{"formula": "amorphous Al50Nb35Ti15 oxide", "xc": "r²SCAN", "remark": "a learned potential made the glass", "total dielectric constant (electronic + ionic)": 15.6}
{"formula": "Si31.1Al7.9Y2.5O20.5N38.1 glass", "xc": "r²SCAN", "remark": "a learned potential made the glass", "total dielectric constant (electronic + ionic)": 8.59}
{"formula": "Hf27.2Y12.8O32.4N27.6 glass", "xc": "r²SCAN", "remark": "a learned potential made the glass", "total dielectric constant (electronic + ionic)": 22.8}
{"formula": "Al20.2Si17.9O53.9N8.1 glass", "xc": "r²SCAN", "remark": "a learned potential made the glass", "total dielectric constant (electronic + ionic)": 6.85}
{"formula": "amorphous Si50B26Al24 oxide", "xc": "r²SCAN", "remark": "a learned potential made the glass", "total dielectric constant (electronic + ionic)": 4.50}
{"formula": "Zn35.3Al11.8O52.9 glass", "xc": "r²SCAN", "remark": "a learned potential made the glass", "total dielectric constant (electronic + ionic)": 12.6}
{"formula": "Al19.2Zr11.3La7.2O62.3 glass", "xc": "r²SCAN", "remark": "a learned potential made the glass", "total dielectric constant (electronic + ionic)": 15.2}
{"formula": "Hf21.5Ta10.1O68.4 glass", "xc": "r²SCAN", "remark": "a learned potential made the glass", "total dielectric constant (electronic + ionic)": 18.9}
{"formula": "Si20.2Ba8.3Ge7.6O63.9 glass", "xc": "r²SCAN", "remark": "a learned potential made the glass", "total dielectric constant (electronic + ionic)": 7.48}
{"formula": "Si25Ti8.3O66.7 glass", "xc": "r²SCAN", "remark": "a learned potential made the glass", "total dielectric constant (electronic + ionic)": 5.39}
{"formula": "Si22.2La6.9Zr5.8Al3.5O41.9N19.7 glass", "xc": "r²SCAN", "remark": "a learned potential made the glass", "total dielectric constant (electronic + ionic)": 13.6}
{"formula": "Sn19.4Ga7.8In4.2Si3.9O64.7 glass", "xc": "r²SCAN", "remark": "a learned potential made the glass", "total dielectric constant (electronic + ionic)": 12.9}